Computed values

- HfGeO4(001) surface (space group P21212, #18), 11.0 Å thick film: GGA-PBEsol (remark: doubtful: the cell's symmetry or starting geometry may have kept it from a lower structure) surface energy 2.88 J/m²
- TaNb3C2N2 (space group P-6m2), (11-20) surface, 4.5 Å film: r²SCAN surface energy 3.05 J/m²
- Sc2RuZn4(100) surface (space group P4/nmm, #129), 13.4 Å thick film: HISS (remark: doubtful: it includes the strain energy of another functional's geometry) surface energy 1.53 J/m²
- NiAu2(110) surface (space group I4/mmm, #139), 8.0 Å thick film: HSE (remark: doubtful: it includes the strain energy of another functional's geometry) surface energy 1.30 J/m²
- CuAlSe2(11-20) surface (space group R3m, #160), 9.9 Å thick film: GGA-PBEsol surface energy 0.30 J/m²
- Ta2Nb2Ru(110) surface (space group I4/mmm, #139), 9.0 Å thick film: HSE (remark: doubtful: it includes the strain energy of another functional's geometry) surface energy 2.71 J/m²
- CaPdAgZn (space group R3m), (11-20) surface, 6.6 Å film: HSE (remark: doubtful: it includes the strain energy of another functional's geometry) surface energy 0.87 J/m²
- GdRhSi(110) surface (space group Pnma, #62), 7.3 Å thick film: optPBE-vdW (remark: doubtful: it includes the strain energy of another functional's geometry) surface energy 1.70 J/m²
- CaMgPt2Al(100) surface (space group I-4m2, #119), 12.3 Å thick film: HSE (remark: doubtful: it includes the strain energy of another functional's geometry) surface energy 1.09 J/m²
- SrCuMnSe3(010) surface (space group P21/m, #11), 7.8 Å thick film: r²SCAN surface energy 0.46 J/m²
- V2GaC(11-20) surface (space group P63/mmc, #194), 4.4 Å thick film: GGA-PBEsol surface energy 2.81 J/m²
- Ru2Co2NiSi10(100) surface (space group C2/m, #12), 9.1 Å thick film: WC (remark: doubtful: it includes the strain energy of another functional's geometry) surface energy 2.13 J/m²
- ScBN2(11-20) surface (space group P3m1, #156), 6.1 Å thick film: GGA-PBEsol surface energy -0.73 J/m²
- Ti2TaMo3(110) surface (space group P4mm, #99), 8.9 Å thick film: r2SCAN+SOC (remark: doubtful: it includes the strain energy of another functional's geometry) surface energy 2.41 J/m²
- NaYSSe (space group R3m), (11-20) surface, 8.0 Å film: HSE surface energy 0.76 J/m²
- FeCo4Ni7 (space group P-1), (001) surface, 6.0 Å film: BEEF-vdW (remark: doubtful: it includes the strain energy of another functional's geometry) surface energy 2.06 J/m²
- CoCuInBi(110) surface (space group Pmc21, #26), 16.1 Å thick film: MACE-MPA-0 (machine-learned potential) surface energy 0.61 J/m²
- Y3Sb2S (space group P-3m1), (10-10) surface, 14.4 Å film: r2SCAN+rVV10 surface energy 1.55 J/m²
- ScIrCoGa(110) surface (space group F-43m, #216), 12.9 Å thick film: BEEF-vdW (remark: doubtful: it includes the strain energy of another functional's geometry) surface energy 1.72 J/m²
- MnP-type PtSi(110) surface, 9.1 Å thick film: HISS (remark: doubtful: it includes the strain energy of another functional's geometry) surface energy 1.60 J/m²
- LaPdAuIn(11-20) surface (space group R3m, #160), 9.4 Å thick film: optB86b-vdW (remark: doubtful: it includes the strain energy of another functional's geometry) surface energy 1.11 J/m²
- Sc3Zn2Ga (space group P4/mmm), (110) surface, 4.7 Å film: r²SCAN surface energy 1.41 J/m²
- HfZrRuCo(110) surface (space group F-43m, #216), 6.7 Å thick film: DFT-LDA (remark: doubtful: it includes the strain energy of another functional's geometry) surface energy 2.37 J/m²
- Al2V2O7(001) surface (space group C2/c, #15), 9.7 Å thick film: MACE-MPA-0 (machine-learned potential) surface energy 0.81 J/m²
- Mg4Sn3(001) surface (space group Immm, #71), 11.3 Å thick film: SevenNet-0 (machine-learned potential) surface energy 0.49 J/m²
- CuZn2Al (space group I4/mmm), (100) surface, 7.5 Å film: HSE (remark: doubtful: it includes the strain energy of another functional's geometry) surface energy 1.11 J/m²
- Y5Pd4Ga(110) surface (space group P4/mmm, #123), 9.8 Å thick film: GGA-PBEsol surface energy 1.16 J/m²
- PdCrO4(100) surface (space group Cmmm, #65), 9.4 Å thick film: TM (remark: doubtful: it includes the strain energy of another functional's geometry) surface energy 1.19 J/m²
- Ca2Pd2Ga (space group C2/c), (010) surface, 11.3 Å film: HSE (remark: doubtful: it includes the strain energy of another functional's geometry) surface energy 1.01 J/m²
- Ca2SnO4(100) surface (space group Pbam, #55), 14.3 Å thick film: DFT-LDA (remark: doubtful: it includes the strain energy of another functional's geometry) surface energy 1.74 J/m²
- InMnF3(100) surface (space group C2/m, #12), 16.2 Å thick film: r²SCAN (remark: not the ground state) surface energy 0.24 J/m²
- NiAs-type AlP (space group P63/mmc), (11-20) surface, 8.9 Å film: GGA-PBEsol surface energy 1.13 J/m²